r²SCAN+rVV10 run on TiSnO4 [Cmmm] finished: heat of formation = -2.64 eV/atom
r²SCAN+rVV10 run on LiAl(CO3)2·10H2O [P-1, No. 2] finished: heat of formation = -1.31 eV/atom
r²SCAN+rVV10 run on Mg2OF2 [R-3m] finished: heat of formation = -3.44 eV/atom
r²SCAN run on Ag2RhHfO5 [P1, No. 1] finished: heat of formation = -1.57 eV/atom
r²SCAN run on K2Nb3SbO11 [P1, No. 1] finished: heat of formation = -2.54 eV/atom
r²SCAN+rVV10 run on SbTeBr [Pnma, No. 62] finished: heat of formation = -0.38 eV/atom
r²SCAN run on Mn2Ti7Nb2N9 [I4/mmm, No. 139] finished: heat of formation = -1.59 eV/atom
r²SCAN run on Nb2N3 [Fddd, No. 70] finished: heat of formation = -1.03 eV/atom